formula, method, remark, relative energy of the membrane-crossing TS (free gas + sheet = 0) [eV], "diffusion barrier through the sheet, starting from the physisorption site [eV]"
single O2 molecule on suspended graphene with a two-atom vacancy surrounded by 4 O dopants substituting the rim carbons, rev-vdW-DF2 on r2SCAN+rVV10 geometries, "r2SCAN+rVV10 missed its lab check on the few such cases measured; partly strain, at r2SCAN+rVV10's lattice constant", 3.74, 3.91